Relaxed structures from a DFT study of Mo at the coincidence interface of Rh(111) with TiN(001)

They can include metastable forms and reference structures, such as a clean host or a free molecule. Learned potentials proposed many of the starting structures, and made any amorphous part.

A periodic cell (MoN44Rh95Ti44), relaxed in r2SCAN with the first 38 atoms held:
184
Lattice="-2.6874 9.3093 0 -10.7495 0 0 0.4083 1.3822 21.9983" pbc="T T T"
N -6.881 10.196 18.382
Ti -6.222 1.343 18.542
N -8.317 1.757 18.542
N -1.761 2.547 18.546
Ti -3.831 2.932 18.534
N -5.904 3.469 18.491
Ti -7.936 3.831 18.547
N -10.029 4.297 18.529
N -3.457 5.067 18.523
Ti -5.543 5.539 18.524
N -7.606 6.022 18.494
N -11.761 6.814 18.474
N -5.158 7.612 18.507
Ti -7.256 8.15 18.543
N -9.307 8.539 18.509
Ti -4.852 9.744 18.547
Ti -10.439 2.173 18.62
Ti -1.404 4.754 18.635
Ti -9.648 6.369 18.592
Ti -3.11 7.27 18.577
Ti -11.348 8.917 18.623
N -2.752 9.334 18.558
Rh -2.211 2.111 20.636
Rh -3.568 4.478 20.612
Rh -7.611 6.613 20.608
Rh -4.902 6.829 20.635
Rh -8.946 8.991 20.632
Rh -7.676 2.021 20.659
Rh -6.253 4.283 20.658
Rh -3.489 9.085 20.696
Rh -4.891 2.052 20.825
Rh -9.053 4.38 20.77
Rh -6.227 9.084 20.819
Rh -2.175 6.724 20.885
Rh -10.283 2.064 21.022
Rh -0.878 4.394 21.004
Rh -10.323 6.718 20.964
Rh -11.631 9.037 21.001
Rh -6.684 4.528 0.906
Rh -8.042 6.849 0.937
Rh -8.044 2.212 0.956
Rh -5.338 2.225 0.96
Rh -2.681 2.226 1.025
Rh -9.36 4.545 1.044
Rh -4.013 4.577 0.959
Rh -5.339 6.897 0.973
Rh -9.396 9.178 0.956
Rh -6.684 9.214 0.99
Rh -10.695 6.891 1.115
Rh -2.654 6.868 1.097
Rh -12.036 9.217 1.145
Rh -4.013 9.197 1.056
Rh -10.694 2.221 1.158
Rh -1.298 4.539 1.152
Rh -5.358 3.766 3.144
Rh -6.684 1.426 3.158
Rh -4.026 1.438 3.177
Rh -1.326 1.435 3.235
Rh -8.009 3.768 3.196
Rh -2.686 3.767 3.218
Rh -9.357 6.104 3.224
Rh -6.696 6.081 3.154
Rh -4.017 6.1 3.177
Rh -8.038 8.411 3.182
Rh -5.368 8.416 3.19
Rh -2.651 8.419 3.247
Rh -9.335 1.449 3.283
Rh -10.684 3.775 3.279
Rh -12.044 6.097 3.266
Rh -10.69 8.426 3.276
Rh -2.674 0.648 5.374
Rh -10.702 0.663 5.408
Rh -5.373 0.654 5.411
Rh -6.701 2.994 5.441
Rh -4.029 2.986 5.366
Rh -1.305 2.99 5.384
Rh -5.385 5.308 5.374
Rh -2.657 5.31 5.371
Rh -12.041 7.646 5.444
Rh -6.716 7.64 5.378
Rh -4.005 7.628 5.37
Rh -8.015 0.662 5.494
Rh -9.351 2.997 5.461
Rh -10.688 5.33 5.467
Rh -8.021 5.309 5.466
Rh -9.368 7.646 5.498
Rh -2.659 2.21 7.502
Rh -1.316 4.528 7.541
Rh -4.027 4.552 7.498
Rh -2.659 6.843 7.531
Rh -5.374 6.858 7.514
Rh -6.699 9.171 7.548
Rh -3.993 9.191 7.523
Rh -10.718 2.212 7.563
Rh -5.354 2.214 7.574
Rh -12.077 9.171 7.62
Rh -7.984 2.236 7.735
Rh -9.332 4.545 7.72
Mo -6.709 4.512 7.667
Rh -8.024 6.845 7.681
Rh -10.702 6.884 7.707
Rh -9.369 9.211 7.778
Rh -3.952 1.432 9.692
Rh -1.305 1.421 9.745
Rh -5.277 3.748 9.734
Rh -2.653 3.743 9.711
Rh -4.019 6.069 9.703
Rh -5.33 8.409 9.697
Rh -9.44 1.419 9.786
Rh -10.793 3.727 9.763
Rh -12.132 6.044 9.764
Rh -6.635 6.069 9.784
Rh -2.7 8.384 9.766
Rh -10.809 8.449 10.027
Rh -7.937 8.374 10.01
Rh -6.633 1.415 10.085
Rh -8.045 3.753 10.051
Rh -9.429 6.106 10.098
Ti -1.735 2.634 12.014
Ti -3.438 5.09 11.985
Ti -5.112 7.591 12.048
Ti -4.139 0.844 12.07
Ti -8.373 1.757 12.118
Ti -5.893 3.43 12.142
Ti -10.079 4.274 12.103
Ti -11.807 6.854 12.094
Ti -2.744 9.451 12.072
N -6.274 1.33 12.192
N -7.981 3.854 12.209
Ti -7.612 5.962 12.157
N -9.679 6.373 12.203
N -7.251 8.079 12.162
Ti -9.332 8.528 12.164
N -11.382 8.92 12.18
N -10.428 2.187 12.322
N -3.82 3.01 12.283
N -1.387 4.709 12.333
N -5.524 5.532 12.286
N -3.082 7.238 12.298
N -4.789 9.784 12.283
N -6.871 10.201 14.241
Ti -6.27 1.325 14.292
N -8.345 1.74 14.277
Ti -10.427 2.175 14.332
N -1.744 2.587 14.307
Ti -3.802 3.003 14.284
N -5.897 3.431 14.27
Ti -7.984 3.856 14.321
N -10.058 4.285 14.292
Ti -1.385 4.722 14.307
N -3.451 5.121 14.308
Ti -5.518 5.548 14.3
N -7.611 5.971 14.271
Ti -9.697 6.384 14.305
N -11.763 6.822 14.277
Ti -3.089 7.247 14.299
N -5.162 7.662 14.267
Ti -7.238 8.089 14.287
N -9.322 8.511 14.261
Ti -11.406 8.928 14.316
N -2.719 9.36 14.286
Ti -4.781 9.773 14.287
N -6.268 1.326 16.414
Ti -8.347 1.736 16.412
Ti -1.742 2.583 16.443
N -3.817 3.004 16.432
Ti -5.899 3.45 16.382
N -7.977 3.861 16.438
Ti -10.052 4.277 16.441
Ti -3.443 5.107 16.444
N -5.527 5.546 16.436
Ti -7.614 6.005 16.389
N -9.684 6.402 16.436
Ti -11.762 6.821 16.435
Ti -5.158 7.639 16.401
N -7.241 8.091 16.416
Ti -9.322 8.529 16.38
Ti -2.721 9.357 16.433
N -4.795 9.769 16.438
Ti -6.868 10.188 16.359
N -10.418 2.161 16.482
N -1.376 4.692 16.479
N -3.086 7.232 16.458
N -11.397 8.94 16.452

A periodic cell (MoN44Rh95Ti44), relaxed in r2SCAN with the first 38 atoms held:
184
Lattice="-2.6874 9.3093 0 -10.7495 0 0 0.4083 1.3822 21.9983" pbc="T T T"
N -6.881 10.196 18.382
Ti -6.222 1.343 18.542
N -8.317 1.757 18.542
N -1.761 2.547 18.546
Ti -3.831 2.932 18.534
N -5.904 3.469 18.491
Ti -7.936 3.831 18.547
N -10.029 4.297 18.529
N -3.457 5.067 18.523
Ti -5.543 5.539 18.524
N -7.606 6.022 18.494
N -11.761 6.814 18.474
N -5.158 7.612 18.507
Ti -7.256 8.15 18.543
N -9.307 8.539 18.509
Ti -4.852 9.744 18.547
Ti -10.439 2.173 18.62
Ti -1.404 4.754 18.635
Ti -9.648 6.369 18.592
Ti -3.11 7.27 18.577
Ti -11.348 8.917 18.623
N -2.752 9.334 18.558
Rh -2.211 2.111 20.636
Rh -3.568 4.478 20.612
Rh -7.611 6.613 20.608
Rh -4.902 6.829 20.635
Rh -8.946 8.991 20.632
Rh -7.676 2.021 20.659
Rh -6.253 4.283 20.658
Rh -3.489 9.085 20.696
Rh -4.891 2.052 20.825
Rh -9.053 4.38 20.77
Rh -6.227 9.084 20.819
Rh -2.175 6.724 20.885
Rh -10.283 2.064 21.022
Rh -0.878 4.394 21.004
Rh -10.323 6.718 20.964
Rh -11.631 9.037 21.001
Rh -6.698 4.522 0.9
Rh -8.058 6.847 0.939
Rh -8.059 2.203 0.956
Rh -5.354 2.215 0.961
Rh -2.691 2.219 1.022
Rh -9.378 4.544 1.044
Rh -4.027 4.571 0.958
Rh -5.352 6.892 0.976
Rh -9.413 9.174 0.952
Rh -6.699 9.207 0.989
Rh -10.709 6.885 1.125
Rh -2.666 6.859 1.099
Rh -12.049 9.211 1.148
Rh -4.024 9.192 1.052
Rh -10.708 2.215 1.162
Rh -1.308 4.536 1.151
Rh -5.378 3.756 3.135
Rh -6.716 6.077 3.148
Rh -6.711 1.432 3.176
Rh -4.039 1.433 3.173
Rh -1.341 1.43 3.24
Rh -8.023 3.764 3.166
Rh -2.715 3.766 3.198
Rh -9.369 6.086 3.248
Rh -4.049 6.086 3.195
Rh -8.059 8.407 3.175
Rh -5.384 8.415 3.187
Rh -2.675 8.395 3.233
Rh -9.364 1.442 3.292
Rh -10.708 3.761 3.285
Rh -12.065 6.082 3.274
Rh -10.714 8.421 3.282
Rh -5.398 0.648 5.396
Rh -2.698 0.64 5.365
Rh -10.725 0.672 5.435
Rh -6.735 2.972 5.408
Rh -4.044 2.972 5.366
Rh -1.313 2.971 5.407
Rh -8.064 5.3 5.442
Rh -5.397 5.293 5.36
Rh -2.679 5.299 5.378
Rh -6.741 7.63 5.374
Rh -4.026 7.626 5.373
Rh -8.039 0.653 5.493
Rh -9.392 2.982 5.5
Rh -10.727 5.318 5.471
Rh -12.071 7.642 5.452
Rh -9.399 7.632 5.501
Rh -2.679 2.178 7.507
Rh -4.039 4.525 7.496
Rh -5.406 6.836 7.498
Rh -2.703 6.857 7.539
Rh -6.746 9.181 7.529
Rh -4.03 9.18 7.527
Mo -10.771 2.185 7.638
Rh -5.404 2.188 7.561
Rh -6.74 4.505 7.596
Rh -1.34 4.495 7.556
Rh -12.109 9.2 7.635
Rh -8.058 2.212 7.747
Rh -9.403 4.526 7.729
Rh -10.737 6.849 7.713
Rh -8.061 6.861 7.683
Rh -9.401 9.172 7.778
Rh -4.027 1.415 9.686
Rh -5.345 3.733 9.722
Rh -2.715 3.721 9.726
Rh -4.071 6.052 9.685
Rh -5.393 8.376 9.67
Rh -9.491 1.38 9.812
Rh -1.372 1.388 9.77
Rh -10.866 3.725 9.784
Rh -6.687 6.033 9.774
Rh -1.449 6.034 9.767
Rh -2.756 8.366 9.799
Rh -7.985 8.35 10.007
Rh -10.853 8.419 10.027
Rh -6.694 1.387 10.073
Rh -8.117 3.719 10.101
Rh -9.486 6.081 10.097
Ti -3.425 5.099 11.979
Ti -5.101 7.59 11.995
Ti -4.123 0.851 12.066
Ti -1.713 2.654 12.079
Ti -5.866 3.427 12.095
Ti -7.599 5.982 12.118
Ti -11.789 6.844 12.099
Ti -2.732 9.453 12.113
N -6.262 1.336 12.19
Ti -8.36 1.767 12.165
N -7.957 3.863 12.214
Ti -10.049 4.265 12.154
N -9.669 6.376 12.207
N -7.241 8.089 12.168
Ti -9.333 8.546 12.16
N -11.374 8.929 12.179
N -10.406 2.189 12.324
N -3.798 3.012 12.302
N -1.362 4.716 12.321
N -5.502 5.534 12.292
N -3.073 7.24 12.297
N -4.775 9.796 12.266
N -4.176 0.894 14.242
Ti -6.254 1.328 14.296
N -8.332 1.744 14.284
Ti -10.418 2.173 14.346
N -1.733 2.593 14.306
Ti -3.797 3.012 14.286
N -5.886 3.436 14.27
Ti -7.963 3.867 14.319
N -10.044 4.288 14.295
Ti -1.377 4.73 14.317
N -3.441 5.126 14.309
Ti -5.51 5.554 14.291
N -7.599 5.977 14.266
Ti -9.681 6.392 14.304
N -11.755 6.827 14.276
Ti -3.087 7.251 14.294
N -5.155 7.666 14.265
Ti -7.228 8.088 14.282
N -9.313 8.515 14.261
Ti -11.396 8.923 14.318
N -2.712 9.362 14.29
Ti -4.78 9.772 14.288
N -6.262 1.329 16.416
Ti -8.34 1.739 16.41
Ti -1.737 2.584 16.438
N -3.814 3.007 16.435
Ti -5.893 3.453 16.388
N -7.969 3.865 16.436
Ti -10.045 4.281 16.437
Ti -3.44 5.111 16.445
N -5.522 5.548 16.435
Ti -7.607 6.007 16.393
N -9.679 6.405 16.436
Ti -11.756 6.821 16.436
Ti -5.155 7.641 16.406
N -7.235 8.093 16.415
Ti -9.316 8.53 16.38
Ti -2.719 9.356 16.43
N -4.791 9.769 16.438
Ti -6.862 10.19 16.359
N -10.412 2.163 16.485
N -1.371 4.695 16.478
N -3.083 7.233 16.456
N -11.392 8.941 16.454

A slab (MoN44Rh95Ti44), relaxed in r2SCAN with the first 38 atoms held:
184
Lattice="-2.6874 9.3093 0 -10.7495 0 0 0 0 32.61" pbc="T T F"
N -4.193 0.887 12.735
N -5.904 3.469 12.844
N -7.606 6.022 12.847
N -11.761 6.814 12.827
N -0.064 0.025 12.911
Ti -2.164 0.435 12.9
Ti -6.222 1.343 12.895
N -8.317 1.757 12.895
N -1.761 2.547 12.899
Ti -3.831 2.932 12.887
Ti -7.936 3.831 12.899
N -10.029 4.297 12.882
N -3.457 5.067 12.876
Ti -5.543 5.539 12.877
Ti -9.648 6.369 12.945
Ti -3.11 7.27 12.93
N -5.158 7.612 12.86
Ti -7.256 8.15 12.896
N -9.307 8.539 12.862
Ti -10.439 2.173 12.973
Ti -1.404 4.754 12.988
Ti -11.348 8.917 12.976
Rh -7.676 2.021 15.012
Rh -2.211 2.111 14.989
Rh -6.253 4.283 15.011
Rh -3.568 4.478 14.965
Rh -7.611 6.613 14.961
Rh -4.902 6.829 14.988
Rh -8.946 8.991 14.985
Rh -3.489 9.085 15.049
Rh -9.053 4.38 15.123
Rh -4.891 2.052 15.178
Rh -2.175 6.724 15.238
Rh -6.227 9.084 15.172
Rh -10.323 6.718 15.317
Rh -10.283 2.064 15.375
Rh -11.627 4.394 15.357
Rh -11.631 9.037 15.354
N -2.106 0.466 6.51
N -6.268 1.318 6.505
N -10.417 2.161 6.524
N -3.818 3.008 6.507
N -7.977 3.856 6.516
N -1.376 4.699 6.519
N -5.529 5.545 6.509
N -9.686 6.393 6.515
N -3.085 7.236 6.518
N -7.241 8.084 6.501
N -11.396 8.932 6.517
Ti -0.032 0.046 6.689
Ti -4.185 0.891 6.657
Ti -8.344 1.738 6.686
Ti -1.737 2.585 6.685
Ti -5.9 3.433 6.671
Ti -10.052 4.276 6.686
Ti -3.448 5.12 6.681
Ti -7.612 5.971 6.677
Ti -11.761 6.815 6.679
Ti -5.159 7.658 6.674
Ti -9.324 8.509 6.676
N -4.187 0.891 8.623
N -5.896 3.43 8.644
N -5.164 7.662 8.65
N -0.032 0.045 8.668
Ti -2.11 0.463 8.67
Ti -6.264 1.319 8.665
N -8.343 1.737 8.664
Ti -10.416 2.161 8.694
N -1.741 2.583 8.665
Ti -3.819 3.006 8.666
Ti -7.976 3.856 8.678
N -10.052 4.276 8.664
Ti -1.374 4.699 8.681
N -3.451 5.123 8.662
Ti -5.529 5.547 8.669
N -7.609 5.969 8.653
Ti -9.687 6.393 8.678
N -11.76 6.815 8.655
Ti -3.084 7.235 8.68
Ti -7.241 8.087 8.66
N -9.321 8.509 8.651
Ti -11.398 8.932 8.684
Ti -4.186 0.886 10.699
Ti -5.902 3.45 10.719
Ti -7.619 5.996 10.734
Ti -5.155 7.638 10.73
Ti -9.326 8.521 10.732
Ti -0.032 0.042 10.761
N -2.105 0.458 10.8
N -6.27 1.323 10.791
Ti -8.345 1.738 10.752
N -10.417 2.158 10.837
Ti -1.737 2.578 10.754
N -3.818 3.003 10.791
N -7.976 3.859 10.809
Ti -10.054 4.281 10.768
N -1.373 4.693 10.83
Ti -3.437 5.101 10.754
N -5.529 5.545 10.794
N -9.684 6.399 10.814
Ti -11.759 6.814 10.769
N -3.085 7.234 10.817
N -7.243 8.088 10.789
N -11.397 8.936 10.827
Rh -6.305 1.256 17.307
Rh -3.594 1.293 17.343
Rh -7.639 3.593 17.31
Rh -4.933 3.612 17.324
Rh -6.275 5.915 17.259
Rh -3.607 5.966 17.318
Rh -7.633 8.239 17.305
Rh -4.931 8.283 17.336
Rh -0.928 1.279 17.404
Rh -2.278 3.619 17.379
Rh -8.957 5.933 17.384
Rh -8.947 1.288 17.488
Rh -10.297 3.608 17.503
Rh -11.65 5.931 17.502
Rh -13.004 8.255 17.453
Rh -10.291 8.271 17.462
Rh -4.934 0.496 19.532
Rh -2.256 0.512 19.538
Rh -6.276 2.83 19.528
Rh -3.605 2.831 19.541
Rh -7.606 5.143 19.51
Rh -4.941 5.161 19.505
Rh -6.281 7.476 19.515
Rh -10.321 0.502 19.603
Rh -7.611 0.513 19.59
Rh -8.949 2.833 19.62
Rh -0.924 2.831 19.597
Rh -10.293 5.161 19.619
Rh -2.275 5.161 19.585
Rh -11.65 7.488 19.619
Rh -8.941 7.481 19.576
Rh -3.619 7.489 19.563
Rh -4.939 2.046 21.757
Rh -10.31 2.053 21.792
Rh -7.612 2.059 21.793
Rh -2.261 2.051 21.769
Rh -11.652 4.385 21.785
Rh -8.954 4.385 21.789
Rh -6.278 4.376 21.769
Rh -3.606 4.381 21.764
Rh -10.3 6.715 21.789
Rh -7.613 6.714 21.773
Rh -4.946 6.707 21.752
Rh -2.253 6.713 21.784
Rh -11.647 9.043 21.797
Rh -8.947 9.029 21.784
Rh -6.295 9.026 21.759
Rh -3.601 9.032 21.776
Rh -3.608 1.248 23.942
Rh -0.916 1.272 23.948
Rh -4.925 3.576 23.944
Rh -2.243 3.622 23.945
Rh -6.287 5.949 23.95
Rh -3.604 5.935 23.941
Rh -13 8.263 23.949
Rh -4.968 8.262 23.942
Rh -8.958 1.278 23.967
Rh -6.261 1.253 23.959
Rh -10.319 3.59 23.956
Rh -7.626 3.629 23.967
Rh -11.648 5.94 23.953
Rh -8.945 5.957 23.96
Rh -10.278 8.258 23.962
Mo -7.62 8.252 24.041
Rh -10.311 0.498 26.098
Rh -7.615 0.501 26.123
Rh -4.932 0.485 26.129
Rh -2.252 0.495 26.11
Rh -8.964 2.835 26.104
Rh -6.278 2.839 26.102
Rh -3.586 2.833 26.093
Rh -0.911 2.826 26.098
Rh -4.928 5.138 26.093
Rh -10.318 5.151 26.1
Rh -7.621 5.158 26.128
Rh -2.25 5.165 26.097
Rh -11.664 7.485 26.102
Rh -8.952 7.49 26.133
Rh -6.286 7.483 26.123
Rh -3.586 7.48 26.093

A slab (MoN44Rh96Ti44), relaxed in r2SCAN with the first 38 atoms held:
185
Lattice="-2.6874 9.3093 0 -10.7495 0 0 0 0 32.61" pbc="T T F"
N -4.193 0.887 12.735
N -5.904 3.469 12.844
N -7.606 6.022 12.847
N -11.761 6.814 12.827
N -0.064 0.025 12.911
Ti -2.164 0.435 12.9
Ti -6.222 1.343 12.895
N -8.317 1.757 12.895
N -1.761 2.547 12.899
Ti -3.831 2.932 12.887
Ti -7.936 3.831 12.899
N -10.029 4.297 12.882
N -3.457 5.067 12.876
Ti -5.543 5.539 12.877
Ti -9.648 6.369 12.945
Ti -3.11 7.27 12.93
N -5.158 7.612 12.86
Ti -7.256 8.15 12.896
N -9.307 8.539 12.862
Ti -10.439 2.173 12.973
Ti -1.404 4.754 12.988
Ti -11.348 8.917 12.976
Rh -7.676 2.021 15.012
Rh -2.211 2.111 14.989
Rh -6.253 4.283 15.011
Rh -3.568 4.478 14.965
Rh -7.611 6.613 14.961
Rh -4.902 6.829 14.988
Rh -8.946 8.991 14.985
Rh -3.489 9.085 15.049
Rh -9.053 4.38 15.123
Rh -4.891 2.052 15.178
Rh -2.175 6.724 15.238
Rh -6.227 9.084 15.172
Rh -10.323 6.718 15.317
Rh -10.283 2.064 15.375
Rh -11.627 4.394 15.357
Rh -11.631 9.037 15.354
Mo -5.048 2.168 4.96
N -6.252 1.332 6.416
N -3.833 2.991 6.416
N -2.061 0.423 6.538
N -10.416 2.161 6.506
N -8.022 3.899 6.545
N -1.379 4.701 6.509
N -5.547 5.587 6.535
N -9.693 6.398 6.511
N -3.078 7.231 6.515
N -7.223 8.043 6.527
N -11.393 8.93 6.508
Ti -4.084 0.736 6.594
Ti -5.998 3.585 6.604
Ti -0.018 0.012 6.695
Ti -8.395 1.74 6.666
Ti -1.688 2.584 6.666
Ti -10.065 4.31 6.692
Ti -3.425 5.154 6.668
Ti -7.638 6.007 6.695
Ti -11.761 6.814 6.685
Ti -5.133 7.622 6.693
Ti -9.347 8.476 6.664
N -4.175 0.88 8.636
Ti -6.252 1.326 8.591
N -8.338 1.743 8.648
N -1.746 2.578 8.649
Ti -3.833 3 8.593
N -9.318 8.516 8.641
N -0.023 0.036 8.673
Ti -2.1 0.469 8.687
Ti -10.416 2.161 8.689
N -5.908 3.442 8.658
Ti -7.983 3.849 8.695
N -10.061 4.285 8.667
Ti -1.39 4.677 8.682
N -3.453 5.116 8.652
Ti -5.527 5.546 8.693
N -7.615 5.971 8.668
Ti -9.69 6.41 8.689
N -11.759 6.815 8.658
Ti -3.081 7.218 8.691
N -5.157 7.66 8.665
Ti -7.243 8.087 8.685
Ti -11.383 8.954 8.684
Ti -4.189 0.895 10.718
Ti -8.344 1.739 10.745
Ti -1.738 2.578 10.746
Ti -5.898 3.443 10.743
Ti -3.438 5.095 10.746
Ti -7.621 5.995 10.741
Ti -5.153 7.639 10.736
Ti -9.326 8.527 10.725
Ti -0.028 0.044 10.765
N -2.107 0.46 10.802
N -6.266 1.327 10.763
N -10.417 2.158 10.833
N -3.82 3 10.764
N -7.974 3.857 10.811
Ti -10.057 4.278 10.772
N -1.374 4.694 10.829
N -5.529 5.54 10.8
N -9.686 6.398 10.819
Ti -11.759 6.814 10.771
N -3.083 7.235 10.822
N -7.243 8.093 10.795
N -11.396 8.936 10.825
Rh -6.307 1.256 17.31
Rh -3.594 1.292 17.346
Rh -7.641 3.594 17.307
Rh -4.935 3.611 17.323
Rh -6.278 5.913 17.262
Rh -3.608 5.965 17.317
Rh -7.637 8.237 17.3
Rh -4.933 8.283 17.338
Rh -0.929 1.277 17.405
Rh -2.28 3.617 17.377
Rh -8.959 5.93 17.388
Rh -8.949 1.287 17.49
Rh -10.298 3.606 17.502
Rh -11.652 5.93 17.502
Rh -13.007 8.257 17.453
Rh -10.294 8.272 17.463
Rh -4.937 0.497 19.528
Rh -6.28 2.831 19.523
Rh -3.608 2.831 19.538
Rh -7.609 5.154 19.529
Rh -4.942 5.158 19.503
Rh -6.281 7.475 19.508
Rh -10.324 0.502 19.602
Rh -7.606 0.503 19.603
Rh -2.268 0.505 19.554
Rh -8.95 2.832 19.614
Rh -0.927 2.831 19.593
Rh -10.298 5.157 19.619
Rh -2.278 5.159 19.584
Rh -11.656 7.485 19.618
Rh -8.947 7.479 19.572
Rh -3.619 7.487 19.563
Rh -4.942 2.048 21.759
Rh -2.263 2.05 21.764
Rh -10.314 2.058 21.788
Rh -7.616 2.055 21.783
Rh -11.66 4.383 21.784
Rh -8.957 4.383 21.784
Rh -6.278 4.374 21.761
Rh -3.608 4.379 21.759
Rh -10.306 6.711 21.792
Rh -7.616 6.701 21.764
Rh -4.946 6.704 21.751
Rh -2.256 6.707 21.78
Rh -11.655 9.041 21.793
Rh -8.961 9.031 21.777
Rh -6.288 9.029 21.755
Rh -3.602 9.031 21.774
Rh -3.6 1.271 23.944
Rh -0.914 1.276 23.946
Rh -4.94 3.599 23.949
Rh -2.258 3.602 23.944
Rh -6.28 5.927 23.948
Rh -3.603 5.928 23.944
Rh -4.945 8.253 23.945
Rh -8.968 1.281 23.963
Rh -6.278 1.274 23.959
Rh -10.313 3.609 23.958
Rh -7.619 3.604 23.962
Rh -11.659 5.933 23.958
Rh -8.962 5.933 23.962
Rh -13.005 8.259 23.953
Rh -10.31 8.262 23.964
Rh -7.623 8.253 23.953
Rh -10.317 0.502 26.105
Rh -7.625 0.502 26.114
Rh -4.936 0.493 26.11
Rh -2.254 0.497 26.098
Rh -8.97 2.832 26.112
Rh -6.281 2.822 26.113
Rh -3.597 2.821 26.1
Rh -0.911 2.828 26.101
Rh -4.939 5.148 26.104
Rh -10.315 5.158 26.109
Rh -7.624 5.152 26.114
Rh -2.255 5.155 26.101
Rh -11.66 7.485 26.108
Rh -8.968 7.482 26.114
Rh -6.28 7.474 26.107
Rh -3.599 7.48 26.101

A slab (MoN44Rh96Ti44), relaxed in r2SCAN with the first 38 atoms held:
185
Lattice="-2.6874 9.3093 0 -10.7495 0 0 0 0 32.61" pbc="T T F"
N -4.193 0.887 12.735
N -5.904 3.469 12.844
N -7.606 6.022 12.847
N -11.761 6.814 12.827
N -0.064 0.025 12.911
Ti -2.164 0.435 12.9
Ti -6.222 1.343 12.895
N -8.317 1.757 12.895
N -1.761 2.547 12.899
Ti -3.831 2.932 12.887
Ti -7.936 3.831 12.899
N -10.029 4.297 12.882
N -3.457 5.067 12.876
Ti -5.543 5.539 12.877
Ti -9.648 6.369 12.945
Ti -3.11 7.27 12.93
N -5.158 7.612 12.86
Ti -7.256 8.15 12.896
N -9.307 8.539 12.862
Ti -10.439 2.173 12.973
Ti -1.404 4.754 12.988
Ti -11.348 8.917 12.976
Rh -7.676 2.021 15.012
Rh -2.211 2.111 14.989
Rh -6.253 4.283 15.011
Rh -3.568 4.478 14.965
Rh -7.611 6.613 14.961
Rh -4.902 6.829 14.988
Rh -8.946 8.991 14.985
Rh -3.489 9.085 15.049
Rh -9.053 4.38 15.123
Rh -4.891 2.052 15.178
Rh -2.175 6.724 15.238
Rh -6.227 9.084 15.172
Rh -10.323 6.718 15.317
Rh -10.283 2.064 15.375
Rh -11.627 4.394 15.357
Rh -11.631 9.037 15.354
Mo -1.386 4.689 4.818
N -2.106 0.473 6.508
N -6.267 1.318 6.509
N -3.856 2.977 6.539
N -7.98 3.857 6.51
N -5.525 5.543 6.502
N -9.65 6.421 6.548
N -3.115 7.279 6.549
N -7.241 8.083 6.504
N -11.393 8.924 6.514
N -10.386 2.118 6.554
Ti -1.733 2.561 6.572
Ti -10.031 4.255 6.569
Ti -3.472 5.141 6.566
Ti -11.76 6.834 6.569
Ti -0.031 0.045 6.698
Ti -4.195 0.887 6.663
Ti -8.342 1.728 6.692
Ti -5.9 3.415 6.673
N -1.375 4.699 6.696
Ti -7.608 5.988 6.678
Ti -5.162 7.667 6.679
Ti -9.313 8.512 6.681
N -4.187 0.894 8.626
N -5.892 3.429 8.643
Ti -1.372 4.7 8.616
N -11.758 6.818 8.642
N -0.032 0.044 8.67
Ti -2.112 0.465 8.672
Ti -6.264 1.321 8.672
N -8.344 1.738 8.666
Ti -10.426 2.186 8.694
N -1.741 2.579 8.654
Ti -3.801 3.025 8.657
Ti -7.976 3.858 8.675
N -10.047 4.273 8.651
N -3.455 5.124 8.654
Ti -5.533 5.546 8.666
N -7.613 5.97 8.653
Ti -9.701 6.373 8.667
Ti -3.074 7.209 8.677
N -5.162 7.661 8.651
Ti -7.24 8.084 8.667
N -9.32 8.505 8.653
Ti -11.396 8.927 8.687
Ti -4.183 0.883 10.698
Ti -8.348 1.736 10.747
Ti -5.903 3.448 10.717
Ti -7.614 5.998 10.73
Ti -5.152 7.638 10.726
Ti -9.327 8.523 10.731
Ti -0.033 0.042 10.757
N -2.105 0.465 10.797
N -6.269 1.325 10.794
N -10.418 2.16 10.837
Ti -1.735 2.571 10.781
N -3.815 3.003 10.79
N -7.983 3.862 10.804
Ti -10.051 4.277 10.799
N -1.373 4.692 10.811
Ti -3.445 5.102 10.786
N -5.521 5.54 10.791
N -9.687 6.398 10.812
Ti -11.76 6.826 10.791
N -3.084 7.232 10.817
N -7.244 8.087 10.792
N -11.397 8.93 10.825
Rh -6.304 1.256 17.31
Rh -3.591 1.29 17.346
Rh -7.639 3.594 17.308
Rh -4.933 3.61 17.323
Rh -6.276 5.913 17.261
Rh -3.606 5.964 17.318
Rh -7.634 8.236 17.3
Rh -4.93 8.282 17.337
Rh -0.926 1.276 17.406
Rh -2.277 3.616 17.379
Rh -8.956 5.929 17.388
Rh -8.947 1.286 17.49
Rh -10.295 3.606 17.501
Rh -11.649 5.928 17.501
Rh -13.005 8.255 17.453
Rh -10.292 8.271 17.463
Rh -4.933 0.497 19.528
Rh -6.276 2.831 19.523
Rh -3.605 2.831 19.539
Rh -7.606 5.153 19.529
Rh -4.939 5.158 19.503
Rh -6.278 7.474 19.508
Rh -10.32 0.501 19.602
Rh -7.602 0.503 19.602
Rh -2.264 0.504 19.554
Rh -8.946 2.831 19.614
Rh -0.923 2.83 19.594
Rh -10.294 5.156 19.618
Rh -2.274 5.159 19.584
Rh -11.652 7.485 19.618
Rh -8.943 7.479 19.571
Rh -3.616 7.486 19.563
Rh -4.938 2.047 21.76
Rh -2.259 2.049 21.764
Rh -10.309 2.058 21.788
Rh -7.612 2.055 21.783
Rh -11.656 4.382 21.784
Rh -8.952 4.383 21.784
Rh -6.274 4.374 21.761
Rh -3.604 4.379 21.759
Rh -10.302 6.711 21.792
Rh -7.612 6.701 21.764
Rh -4.942 6.704 21.751
Rh -2.252 6.707 21.78
Rh -11.651 9.041 21.794
Rh -8.957 9.031 21.777
Rh -6.283 9.028 21.756
Rh -3.597 9.031 21.774
Rh -3.595 1.27 23.944
Rh -0.909 1.276 23.946
Rh -4.935 3.599 23.949
Rh -2.254 3.602 23.944
Rh -6.275 5.926 23.948
Rh -3.598 5.928 23.944
Rh -4.941 8.253 23.945
Rh -8.963 1.281 23.964
Rh -6.273 1.273 23.959
Rh -10.308 3.608 23.958
Rh -7.614 3.604 23.962
Rh -11.654 5.933 23.959
Rh -8.957 5.932 23.962
Rh -13 8.258 23.954
Rh -10.305 8.261 23.964
Rh -7.618 8.252 23.953
Rh -10.312 0.502 26.105
Rh -7.62 0.501 26.114
Rh -4.931 0.493 26.11
Rh -2.249 0.496 26.099
Rh -8.964 2.831 26.112
Rh -6.276 2.822 26.113
Rh -3.592 2.82 26.1
Rh -0.906 2.828 26.101
Rh -4.934 5.148 26.105
Rh -10.31 5.157 26.109
Rh -7.619 5.152 26.114
Rh -2.25 5.154 26.101
Rh -11.655 7.484 26.109
Rh -8.963 7.482 26.114
Rh -6.275 7.474 26.108
Rh -3.594 7.479 26.101
